Calculated properties

rVV10 run on Hf3ZrS7Se in P3m1, I substituting for S (site 1 of 7), 1 in 28 finished: substitution energy = 0.70 eV
PET-OMAD-S (machine-learned potential) run on BaTiRhP2 in I-4m2, neutral antisite Ti on the Rh sublattice (Ti_Rh), 25-atom cell, from the pure elements finished: defect formation energy = 0.43 eV